DFT results

r2SCAN with spin–orbit coupling run on AtIn [Cmcm, orthorhombic] finished: valence-band spin splitting Δv = 0.00 meV, spin-splitting parameter α of the valence band = 0.00 eV Å, spin-orbit-induced spin splitting in the conduction band = 0.00 meV, spin-splitting parameter α of the conduction band = 0.00 eV Å
r2SCAN+U run on Fe(PO4)F [C2/c] finished: elastic constant C44 = 21.8 GPa, elastic constant C55 = 68.2 GPa, elastic constant C66 = 35.6 GPa, elastic constant C15 = -14.3 GPa, elastic constant C25 = 10.0 GPa, elastic constant C35 = 22.9 GPa